Simulation summary

monoclinic zirconia (space group P2₁/c), Sr_Zr–Ti_Zr pair, charge -2, atom: Sr with 7 O at 2.29 to 2.51 Å, part of the defect
functional: r2SCAN meta-GGA
ground-state Bader charge of Sr: 1.59 e